DFT results

Within MACE-MPA-0 (machine-learned potential), BaLa2Fe in R3m is found to have a ΔH_f of 0.1 eV per atom.
Within DFT-PBEsol, BaSrNi2Sn2 in P21/m (2 + 2 superlattice) is found to have a ΔH_f of -0.5 eV per atom.